First-principles data

## intermetallic Ta2Pt9Ni (space group P4/mmm), Ta(Pt)^0 defect (site 1 of 4), 24-atom cell, μi = μi(pure element)
GAM results
remark: doubtful: it includes the strain energy of another functional's geometry
formation energy: -0.98 eV